potassium phosphide (0001) [P63/mmc] deposited on barium hydride iodide (001) [P4/nmm] | r²SCAN+rVV10 with HSE06 band edges | valence band offset (film relative to the substrate) 3.10 eV | conduction band offset (film relative to the substrate) 0.476 eV
La2TiO5(001) [Pnma] deposited on ScPtSb(110) [F-43m] | r²SCAN+rVV10 with HSE06 band edges | valence band offset (film relative to the substrate) -4.02 eV | conduction band offset (film relative to the substrate) 0.302 eV
argon(100) [Fm-3m] deposited on hafnium oxide (010) [Pbca] | r²SCAN+rVV10 with HSE06 band edges | valence band offset (film relative to the substrate) -2.86 eV | conduction band offset (film relative to the substrate) 1.54 eV
lithium hexafluorozirconate (10-11) [P-31m] deposited on boron nitride (0001) [P63/mmc] | r²SCAN+rVV10 with HSE06 band edges | valence band offset (film relative to the substrate) -5.01 eV | conduction band offset (film relative to the substrate) -1.55 eV
R3m InSe(0001) on Fm-3m PbS(100), fit 2 | r²SCAN+rVV10 with HSE06 band edges | valence band offset (film relative to the substrate) -1.18 eV | conduction band offset (film relative to the substrate) -0.500 eV
P-3m1 BaMg2P2(0001) on Fm-3m Mg2Ge(111), fit 2 | r²SCAN+rVV10 with HSE06 band edges | valence band offset (film relative to the substrate) -1.59 eV | conduction band offset (film relative to the substrate) -0.259 eV
I4/mmm Bi2O2Te(112) on P42/mnm SnO2(101) | r²SCAN+rVV10 with HSE06 band edges | valence band offset (film relative to the substrate) 2.97 eV | conduction band offset (film relative to the substrate) 0.318 eV
P-3m1 HfSe2(0001) on P-62m CaAgAs(10-10) | r²SCAN+rVV10 with HSE06 band edges | valence band offset (film relative to the substrate) -0.855 eV
gold(III) oxide (110) [Fdd2] deposited on lanthanum copper oxysulfide (001) [P4/nmm] | r²SCAN+rVV10 with HSE06 band edges | valence band offset (film relative to the substrate) -0.556 eV | conduction band offset (film relative to the substrate) -0.912 eV
silicon diselenide (100) [Ibam] deposited on tantalum pentoxide (100) [C2/c] | r²SCAN+rVV10 with HSE06 band edges | valence band offset (film relative to the substrate) 2.12 eV | conduction band offset (film relative to the substrate) 0.0877 eV
palladium(II) selenide (001) [P42/mbc] deposited on gallium arsenide (110) [F-43m] | r²SCAN+rVV10 with HSE06 band edges | valence band offset (film relative to the substrate) -0.281 eV | conduction band offset (film relative to the substrate) -0.679 eV
Sb2AsS2(20-1) [C2/m] deposited on Sr3P4(110) [Fdd2] | r²SCAN+rVV10 with HSE06 band edges | valence band offset (film relative to the substrate) 0.370 eV | conduction band offset (film relative to the substrate) -0.524 eV